Calculated properties

C6H8O5 (space group P2/c), at 1 GPa; RS-DDH; computed band gap: 5.36 eV
ZnCuSrAs2 (space group I-4m2, no. 119); PET-MAD-S 1.6 (machine-learned potential); volume: 20.5 Å³/atom
La2S2HF (space group Pmma); r2SCAN+SOC (remark: doubtful: it includes the strain energy of another functional's geometry); energy relative to the P-6m2 order: 3.930 meV/atom
NbGe (space group Immm, no. 71), +0.75% [100] uniaxial strain; r2SCAN; longest distance from Ge to its first shell of neighbours: 2.709 Å; mean transverse strain: -0.162 %
InAuO2 (space group R-3m, no. 166); MACE-MPA-0 (machine-learned potential); volume: 15.6 Å³/atom
AuCaAs (space group I41md, no. 109); HSE06 (remark: doubtful: it includes the strain energy of another functional's geometry); formation energy: -0.86 eV/atom
LiB3S5 (space group P1, no. 1); r2SCAN; volume: 18.2 Å³/atom
Mg2Y3Tl (space group P-3m1); SevenNet-l3i5 (machine-learned potential); volume: 27.3 Å³/atom
YScIn2N4 (space group R3m); PBEsol; formation energy: -0.90 eV/atom
Mg2Al3GaO8 (space group R-3m); r2SCAN; volume: 9.7 Å³/atom
TiSiSe (space group P4/nmm, no. 129); r2SCAN (remark: doubtful: it relaxed to a cell whose proportions differ from the given one's by over 8%; without LO-TO splitting); highest zone-center phonon frequency: 425 cm-1
SnPb4STe4 (space group R-3m, no. 166); r2SCAN; formation energy: -0.48 eV/atom